First-principles data

LaCdSbO (P4/nmm) was studied in r2SCAN, where its electron effective mass m* equals 1.10 mₑ. Within r2SCAN, Cu<sub>2</sub>Pd<sub>2</sub>Hf<sub>3</sub>As<sub>4</sub> (Pm) is found to have a heat of formation of -0.68 eV atom⁻¹. Within r2SCAN+rVV10, TbCaCsBr<sub>6</sub> (P-31c) is found to have a minimum Tb–Br interatomic distance of 2.81 Å, a minimum Ca–Br interatomic distance of 2.88 Å and a minimum Cs–Br interatomic distance of 3.56 Å. TlYB<sub>2</sub>O<sub>6</sub> (R-3) was studied in r2SCAN + SOC, where its valence-band spin splitting equals 0.00 meV, its valence-band spin-splitting coefficient α equals 0.00 eV Å, its spin-orbit-induced spin splitting in the conduction band equals 0.00 meV and its spin-splitting coefficient α<sub>CB</sub> equals 0.00 eV Å. RhNiCsBr<sub>6</sub> (P312) was studied in r2SCAN+U+rVV10, where its electron effective mass m* equals 6.90 mₑ. Mn3Ni2 (P4/mmm) was studied in r2SCAN, where its R(450 nm) equals 39 %, its R(550 nm) equals 46 %, its R(633 nm) equals 52 % and its R(650 nm) equals 53 %. Within r2SCAN+rVV10, C7H12CuN5S3 (P21/m) is found to have a density-of-states mass of conduction electrons of 3.6 mₑ, a CB effective density of states at 300 K of 1.7e+20 cm^-3, a splitting between the lowest and second-lowest conduction bands of 0.00 eV, a hole effective mass m<sub>h</sub>* of 16 mₑ, a valence-band density-of-states effective mass of 13 mₑ and an effective density of states in the valence band at 300 K of 1.1e+21 cm^-3. BiSn<sub>2</sub>In<sub>3</sub> (P2<sub>1</sub>/m) was studied in HSE06, where its computed band gap equals 0.00 eV.